{"compound": "polar Pca2₁ phase of HfO2 with 6.25 cat.% Y and 6.25 cat.% Nb", "system": "unstressed, disorder represented by a single Hf28Y2Nb2O64 quasirandom cell", "method": "r2SCAN meta-GGA", "mean static relative permittivity at constant strain": 23.0, "ε_aa(0) at fixed strain, a being the long axis": 20.2, "b-axis static k value at fixed strain": 25.2, "ε_cc(0) at fixed strain, c being the polar axis": 23.5}
{"compound": "polar orthorhombic (Pca21) ZrO2 with Sr on 9.38% of the cation sites and compensating vacancies on 4.69% of the O sites", "system": "stress-free, one quasi-random Zr29Sr3O61 cell", "method": "r2SCAN meta-GGA", "mean static relative permittivity at constant strain": 28.0, "ε_aa(0) at fixed strain, a being the long axis": 23.3, "b-axis static k value at fixed strain": 27.7, "ε_cc(0) at fixed strain, c being the polar axis": 33.0}
{"compound": "polar orthorhombic (Pca2_1) HfO2, Al on 6.25% of cation sites, Sc on 6.25% of cation sites, compensating O vacancies on 3.12% of O sites", "system": "unstressed, disorder represented by a single Hf28Al2Sc2O62 quasirandom cell", "method": "HSE06 hybrid DFT", "remark": "the polar phase is strongly distorted; the cell is held, and may deform if free", "mean static relative permittivity at constant strain": 34.7, "ε_aa(0) at fixed strain, a being the long axis": 20.4, "b-axis static k value at fixed strain": 24.2, "ε_cc(0) at fixed strain, c being the polar axis": 59.5}
{"compound": "tetragonal (P42/nmc) Hf0.5Zr0.5O2 with Ti on 18.8% of the cation sites", "system": "stress-free, one quasi-random Hf13Zr13Ti6O64 cell", "method": "DFT-LDA", "remark": "the same calculation in r2SCAN+rVV10 missed its lab check; the tetragonal cell is distorted, and is tetragonal only on average; the cell is held, and may deform if free", "mean static relative permittivity at constant strain": 40.3, "smallest principal component of the clamped static dielectric tensor": 20.8, "median principal value of the static relative permittivity tensor, constant strain": 41.2, "ε_max^S (static, largest principal value)": 59.1}
{"compound": "Gd-doped monoclinic Hf0.5Zr0.5O2 (P21/c) with Gd on 6.25% of cation sites and charge-compensating vacancies on 1.56% of O sites", "system": "in-plane lattice fixed to the polar phase's (001) plane at -2% biaxial strain, most stable orientation of this phase, one Hf15Zr15Gd2O63 special quasirandom structure", "method": "r2SCAN meta-GGA", "remark": "not checked against measurements", "mean static relative permittivity at constant strain": 17.8, "ε_⊥ at constant strain (long axis ∥ film normal, twofold axis in the film plane)": 15.6, "direction-averaged optical permittivity": 4.66, "smallest principal component of the clamped static dielectric tensor": 15.2, "median principal value of the static relative permittivity tensor, constant strain": 18.7, "ε_max^S (static, largest principal value)": 19.4}
{"compound": "rutile-structured TiO2 with 4 aluminum substituted for titanium and 2 missing oxygen atoms per 16 formula units", "system": "lowest arrangement found, stress-free, space group C2/m, the ideal rutile cell's axes a ≤ b, single domain at 0 K and fixed strain", "method": "r²SCAN+rVV10 with PBEsol's Born charges and ε∞", "remark": "this method missed its lab check; undoped rutile TiO2 comes out much too soft", "average static dielectric constant": 29.2, "static k-value in the a direction": 21.6, "b-axis static dielectric constant": 20.4, "total (ionic + electronic) dielectric constant in the c direction": 45.7}
{"compound": "La-doped monoclinic ZrO2 (P21/c) with La on 6.25% of cation sites and charge-compensating vacancies on 1.56% of O sites", "system": "unstressed, disorder represented by a single Zr30La2O63 quasirandom cell", "method": "DFT-LDA", "mean static relative permittivity at constant strain": 20.2, "smallest principal component of the clamped static dielectric tensor": 16.7, "median principal value of the static relative permittivity tensor, constant strain": 21.1, "ε_max^S (static, largest principal value)": 22.7}
{"compound": "superlattice of alternating (110) layers of rock-salt MgO and BeO", "system": "5 and 1 cation planes in turn, stress-free, space group Pm, pseudocubic axes a ≤ b, single domain at 0 K and fixed strain", "method": "r²SCAN+rVV10 with PBEsol's Born charges and ε∞", "remark": "not checked against measurements; r2SCAN+rVV10 misses the rise in permittivity seen in real (Be,Mg)O films", "average static dielectric constant": 9.26, "out-of-plane static dielectric constant": 8.68, "static k-value in the a direction": 8.99, "b-axis static dielectric constant": 8.99, "total (ionic + electronic) dielectric constant in the c direction": 9.82}
{"compound": "P21/c monoclinic ZrO2 with 12.5% Y and 6.25% Ce cation-site substitution and 3.12% compensating O-site vacancies", "system": "unstressed, disorder represented by a single Zr26Y4Ce2O62 quasirandom cell", "method": "DFT-LDA", "mean static relative permittivity at constant strain": 19.8, "smallest principal component of the clamped static dielectric tensor": 18.0, "median principal value of the static relative permittivity tensor, constant strain": 19.7, "ε_max^S (static, largest principal value)": 21.9}
{"compound": "SrTiO3 (perovskite, 8 f.u.) with In-for-Ti substitution (×1) and interstitial H (×1)", "system": "most stable configuration found, fully relaxed, P1 symmetry, pseudocubic a ≤ b ≤ c, clamped single-domain values at 0 K", "method": "DFT-LDA", "remark": "the same calculation in r2SCAN+rVV10 missed its lab check; the cell is polar, so this may be a frozen ferroelectric's response; omits the quantum motion that keeps real SrTiO3 non-polar", "average static dielectric constant": 78.5, "static k-value in the a direction": 76.1, "b-axis static dielectric constant": 109, "total (ionic + electronic) dielectric constant in the c direction": 50.5}
{"compound": "P21/c monoclinic ZrO2 with 6.25% Al and 6.25% Ga cation-site substitution and 3.12% compensating O-site vacancies", "system": "unstressed, disorder represented by a single Zr28Al2Ga2O62 quasirandom cell", "method": "DFT-LDA", "mean static relative permittivity at constant strain": 18.5, "smallest principal component of the clamped static dielectric tensor": 16.2, "median principal value of the static relative permittivity tensor, constant strain": 18.9, "ε_max^S (static, largest principal value)": 20.5}
{"compound": "anatase-phase TiO2 with 1 Pb substituted for Ti and 1 O atom removed in a cell of 12 formula units", "system": "space group P1, lowest-energy configuration sampled, fully relaxed at zero pressure, a ≤ b in the parent anatase frame, single domain, strain held fixed, 0 K", "method": "r²SCAN+rVV10 with PBEsol's Born charges and ε∞", "remark": "this method missed its lab check; the anatase cell is partly reconstructed", "average static dielectric constant": 35.6, "static k-value in the a direction": 36.1, "b-axis static dielectric constant": 44.1, "total (ionic + electronic) dielectric constant in the c direction": 26.7}
{"compound": "Ga-doped monoclinic ZrO2 (P21/c) with Ga on 12.5% of cation sites and charge-compensating vacancies on 3.12% of O sites", "system": "in-plane lattice fixed to the polar phase's (001) plane at -2% biaxial strain, most stable orientation of this phase, one Zr28Ga4O62 special quasirandom structure", "method": "r²SCAN+rVV10", "remark": "not checked against measurements", "mean static relative permittivity at constant strain": 19.1, "ε_⊥ at constant strain (long axis ∥ film normal, twofold axis in the film plane)": 17.0, "direction-averaged optical permittivity": 4.81, "smallest principal component of the clamped static dielectric tensor": 16.7, "median principal value of the static relative permittivity tensor, constant strain": 19.6, "ε_max^S (static, largest principal value)": 20.9}
{"compound": "(Zn, Ta) co-doped anatase TiO2 (2 Zn_Ti + 4 Ta_Ti in 12 f.u.)", "system": "most stable of the configurations tested, unstressed P-1 structure, axes as in ideal anatase with a ≤ b, single-domain constant-strain values at 0 K", "method": "DFT-LDA", "remark": "the same calculation in r2SCAN+rVV10 missed its lab check", "average static dielectric constant": 30.8, "static k-value in the a direction": 37.2, "b-axis static dielectric constant": 33.4, "total (ionic + electronic) dielectric constant in the c direction": 21.9}
{"compound": "tetragonal (P42/nmc) ZrO2:La with La at a cation-site fraction of 6.25% and compensating V_O at an O-site fraction of 1.56%", "system": "in-plane lattice fixed to the polar phase's (001) plane at 0% biaxial strain, most stable orientation of this phase, one Zr30La2O63 special quasirandom structure", "method": "DFT (PBEsol)", "remark": "the same calculation in r2SCAN+rVV10 missed its lab check; functionals disagree widely", "mean static relative permittivity at constant strain": 60.5, "clamped static out-of-plane κ for a fourfold axis lying in the film plane": 75.0, "smallest principal component of the clamped static dielectric tensor": 21.6, "median principal value of the static relative permittivity tensor, constant strain": 65.5, "ε_max^S (static, largest principal value)": 94.4}
{"compound": "SrTiO3 perovskite", "system": "(111) film at +2% biaxial strain, space group P1, pseudocubic axes a ≤ b ≤ c, single domain at 0 K and fixed strain", "method": "DFT-LDA", "remark": "the same calculation in r2SCAN+rVV10 missed its lab check; a very soft mode makes the permittivity uncertain normal to the film; functionals disagree over twofold along one direction; functionals give different space groups; the cell is polar, so this may be a frozen ferroelectric's response; omits the quantum motion that keeps real SrTiO3 non-polar", "average static dielectric constant": 336, "out-of-plane static dielectric constant": 219, "static k-value in the a direction": 176, "b-axis static dielectric constant": 510, "total (ionic + electronic) dielectric constant in the c direction": 318}
{"compound": "Y-doped ferroelectric orthorhombic ZrO2 (Pca2_1, 12.5% of cation sites) with charge-compensating vacancies on 3.12% of the O sites and the dopants successively filling adjacent cation planes perpendicular to the a axis", "system": "no external stress, supercell composition Zr28Y4O62", "method": "DFT (PBEsol)", "remark": "the polar phase is strongly distorted", "mean static relative permittivity at constant strain": 30.1, "direction-averaged optical permittivity": 5.32, "ε_aa(0) at fixed strain, a being the long axis": 23.6, "b-axis static k value at fixed strain": 33.3, "ε_cc(0) at fixed strain, c being the polar axis": 33.4}
{"compound": "rutile TiO2/GeO2 (001) superlattice", "system": "1 and 1 cation planes in turn, stress-free, space group Cmmm, the ideal rutile cell's axes a ≤ b, single domain at 0 K and fixed strain", "method": "r²SCAN+rVV10 with PBEsol's Born charges and ε∞", "remark": "this method missed its lab check; undoped rutile TiO2 comes out much too soft", "average static dielectric constant": 52.5, "out-of-plane static dielectric constant": 99.8, "static k-value in the a direction": 28.8, "b-axis static dielectric constant": 28.8, "total (ionic + electronic) dielectric constant in the c direction": 99.8}
{"compound": "rutile TiO2 with 1 Ti replaced by Zr in a supercell of 8 formula units", "system": "P-1 film in (101) orientation, in-plane lattice locked to RuO2, ideal rutile coordinate system, one domain, fixed cell at 0 K", "method": "DFT (PBEsol)", "remark": "the same calculation in r2SCAN+rVV10 missed its lab check; a very soft mode makes the permittivity uncertain normal to the film; functionals disagree on whether it's polar; for one orientation of the dopants; undoped rutile TiO2 comes out much too soft", "average static dielectric constant": 268, "out-of-plane static dielectric constant": 510, "static k-value in the a direction": 251, "b-axis static dielectric constant": 148, "total (ionic + electronic) dielectric constant in the c direction": 404}
{"compound": "rock-salt MgO with 1 Be for Mg in 16 formula units", "system": "(111) film clamped to the lattice of NbN, space group Cm, pseudocubic axes a ≤ b ≤ c, single domain at 0 K and fixed strain", "method": "DFT (PBEsol)", "remark": "the same calculation in r2SCAN+rVV10 missed its lab check; r2SCAN+rVV10 misses the rise in permittivity seen in real (Be,Mg)O films", "average static dielectric constant": 12.8, "out-of-plane static dielectric constant": 12.5, "static k-value in the a direction": 12.4, "b-axis static dielectric constant": 13.0, "total (ionic + electronic) dielectric constant in the c direction": 13.0}
{"compound": "substoichiometric polar Pca2_1 Hf0.75Zr0.25O2 with uncompensated oxygen vacancies occupying 1.56% of the O sublattice", "system": "unstressed, disorder represented by a single Hf24Zr8O63 quasirandom cell", "method": "r2SCAN meta-GGA", "remark": "not checked against measurements", "mean static relative permittivity at constant strain": 22.6, "direction-averaged optical permittivity": 4.97, "ε_aa(0) at fixed strain, a being the long axis": 19.9, "b-axis static k value at fixed strain": 24.6, "ε_cc(0) at fixed strain, c being the polar axis": 23.4}
{"compound": "Nd-doped monoclinic ZrO2 (P21/c) with Nd on 18.8% of cation sites and charge-compensating vacancies on 4.69% of O sites", "system": "unstressed, disorder represented by a single Zr26Nd6O61 quasirandom cell", "method": "r2SCAN meta-GGA", "mean static relative permittivity at constant strain": 21.1, "smallest principal component of the clamped static dielectric tensor": 18.5, "median principal value of the static relative permittivity tensor, constant strain": 21.5, "ε_max^S (static, largest principal value)": 23.4}
{"compound": "rutile TiO2 with 1 Al for Ti and 1 F for O in 8 formula units", "system": "lowest arrangement found, (101) film clamped to the lattice of SnO2, space group P1, the ideal rutile cell's axes, single domain at 0 K and fixed strain", "method": "DFT (PBEsol)", "remark": "the same calculation in r2SCAN+rVV10 missed its lab check; for one orientation of the dopants; the cell is polar, so this may be a frozen ferroelectric's response; undoped rutile TiO2 comes out much too soft", "average static dielectric constant": 68.6, "out-of-plane static dielectric constant": 88.4, "static k-value in the a direction": 50.6, "b-axis static dielectric constant": 50.1, "total (ionic + electronic) dielectric constant in the c direction": 105}
{"compound": "Pca2₁ ZrO2 with 6.25% Y on cation sites, compensated by vacancies on 1.56% of O sites", "system": "(111) thin film under +2% biaxial strain, one quasirandom Zr30Y2O63 supercell", "method": "r²SCAN+rVV10", "remark": "not checked against measurements", "mean static relative permittivity at constant strain": 29.1, "κ along the surface normal of the film (static, fixed strain)": 28.1, "direction-averaged optical permittivity": 4.96, "ε_aa(0) at fixed strain, a being the long axis": 22.3, "b-axis static k value at fixed strain": 30.0, "ε_cc(0) at fixed strain, c being the polar axis": 35.0}